Computed values

MnSeTe in P3m1 by r2SCAN+rVV10 → cell length a 3.738 Å, unit cell dimension c 5.820 Å, ρ 6.166 g/cm^3, average nearest-neighbor distance 2.574 Å
CdCu4In in F-43m by PBEsol → volume 14.3 Å³ per atom
TaNb10 in C2/m, +1.5% biaxial strain in the (001) plane, other dimensions held by PBEsol → D(E) averaged from about 0.4 eV below to about 0.4 eV above EF 1.426 states/eV per atom, strain energy 8.509 meV per atom, average in-plane stress (tensile positive) 5.689 GPa
Ge1 Sb1 Zn1 in P3̄m1, trigonal by PBEsol → volume 25.9 Å³ per atom